| Crystal | Case | Functional | Remark | Isotropic hyperfine parameter for ⁶⁹Ga [MHz] | ⁶⁹Ga hyperfine tensor principal component with the smallest absolute value [MHz] | ⁶⁹Ga HFC tensor principal value of intermediate magnitude [MHz] | Largest-magnitude principal value of the ⁶⁹Ga hyperfine tensor [MHz] |
|---|---|---|---|---|---|---|---|
| amorphous-phase InGaZnO4 | Ga atom (neighbours O at 1.82, 1.83, 1.85 and 1.91 Å; nearest metal In at 2.92 Å; 2.92 Å from the defect) at interstitial H (charge 0; as H on metal; nearest metals Zn at 1.7 Å, Zn at 2.7 Å, Zn at 2.8 Å, Ga at 2.9 Å and Zn at 3.0 Å) | HSE06 on r2SCAN geometries | a learned potential made the glass; this method's Ga and In couplings were 30 to 70% too small in two measured radicals; the isotropic part lacks core polarization; this form is never the stable one in HSE06 | -16.9 | -16.2 | -16.9 | -17.4 |